Computed values

[PBEsol] TiSi2 [Cmcm], chemical (antisite) disorder, long-range order parameter 0.75, where 1 is ordered and 0 random: typical distance from Ti to the nearest Ti = 2.86 Å, typical distance from Ti to the nearest Si = 2.54 Å, typical distance from Si to the nearest Si = 2.45 Å